Calculated properties

MnFe3Al4 in I4/mmm by r2SCAN => signed spin polarisation of the current (majority +, minority −) -27 %, ωp,min over all directions 3.25 eV, highest Drude plasma frequency along any direction 3.38 eV, ρλ product 16.8 10⁻¹⁶ Ω m², best-axis ρλ product 16.7 10⁻¹⁶ Ω m², ρλ along the worst axis 16.9 10⁻¹⁶ Ω m²
BaSrCo2O6 in P-6m2 by r2SCAN => crystallographic density Dx 5.87 g/cc, ΔE vs. competing phases 16 meV/atom, cohesive energy 5.06 eV atom⁻¹, electronic DOS g(EF) 0.40 per eV per atom
Sr3MgCd3 in C2/m by r²SCAN+rVV10 => ΔHf -0.27 eV atom⁻¹
Mg2SeS in P3m1 by NEVPT2 => Co²⁺ ⁴A_2 → ⁴T_1(F) transition energy 0.76 eV, ⁴T1(P) crystal-field transition energy of divalent cobalt 2.32 eV
silver thioarsenate in Pmn21 by HSE06 => theoretical band gap 1.72 eV
CoSc3O7 in Amm2 by r2SCAN => crystallographic density Dx 4.41 g/cc, ΔE vs. competing phases 105 meV/atom, cohesive energy 6.17 eV atom⁻¹
tetragonal tungsten disilicide in I4/mmm, (001) surface plane by r2SCAN (remark: on (001), C next to W, O to Si) => dissociative adsorption barrier of gas-phase CO2 (r2SCAN) 0.479 eV, ΔE‡_diss(CO2*, r²SCAN) 1.47 eV, r2SCAN transition-state energy for CO2 dissociation 0.48 eV
Bi3InS6 in P21/m by HSE06+D3 => theoretical direct band gap 1.77 eV, theoretical electronic band gap Eg with SOC included 1.34 eV, crystallographic density Dx 6.78 g/cc, ΔE vs. competing phases 45 meV/atom